First-principles data

DFT (PBEsol) predicts that HfMoZr4N6 (Pm) (+1.2% uniaxial strain along [001]) has a volume of 11.4 Å³ per atom.

MACE-MPA-0 (machine-learned potential) gives Ge4Si5C3 (P3m1) a volume of 15.9 Å³ per atom.

SevenNet-0 (machine-learned potential) gives TiAgGa (P63/mmc) (+0.5% biaxial strain in the (0001) plane) an energy relative to the unstrained cell of 0.466 meV/atom and a mean in-plane stress, positive in tension of 0.879 GPa.

DFT-LDA gives Al<sub>2</sub>Ga<sub>3</sub>P<sub>4</sub>Sb (Imm2) (under biaxial strain of +1.5% in the (001) plane) a calculated band gap of 0.72 eV.

DFT (PBEsol) predicts that Mo<sub>3</sub>Ta<sub>4</sub>W (Fmmm) has a density of states within about 0.4 eV of the Fermi level of 0.746 states/eV per atom and an energy relative to the Pmmm order of 0.603 meV/atom.

MGGAC gives AlBNP (C2/m) (lattice parameters set to GaBNP values) a mean electron effective mass of 0.50 electron masses.

DFT (PBEsol) gives BeHgPbSe<sub>4</sub> (I-4) a bulk modulus of 35 GPa.

HSE06 hybrid DFT gives AlGaSb<sub>2</sub> (P-4m2) (P-4m2 configuration, 67% heteroatomic pairs) a calculated band gap of 1.07 eV.

r2SCAN meta-GGA gives Y2CoMnCSi2 (Cm) a volume of 15.4 Å³ per atom.

mBEEF predicts that ferric antimonate (FeSbO<sub>4</sub>) (I4<sub>1</sub>md) (spin-polarized, FM) has a largest spin moment on one atom of 2.800 μB.

r2SCAN meta-GGA predicts that MgRh<sub>2</sub>Si<sub>2</sub>Zn<sub>3</sub> (P3m1) has a density of states within about 0.2 eV of the Fermi level of 0.175 states/eV per atom.

DFT (PBEsol) gives GaIn<sub>3</sub>N<sub>2</sub>Sb<sub>2</sub> (Pm) (uniaxial strain ∥ [001]: +2.4%, transverse dimensions constant) (remark: doubtful: the average over energy may be far from the value at the Fermi level itself, and can even change the other way) a density of states within about 0.2 eV of the Fermi level of 0.319 states/eV per atom.